Q: What does harmonic transition-state theory on optB88-vdW//rev-vdW-DF2 give for the reaction CH2NH* → CH2N* + H* on Si-terminated C49-TiSi2(021) (axes a < c < b) (remark: the same calculation in rev-vdW-DF2 missed its lab check on barriers)?
A: The log10 of the backward rate constant in s⁻¹ (300 °C, per site at unit coverages) is 2.8 and the log10 of the reaction probability per collision from the gas (300 °C) is 0.0.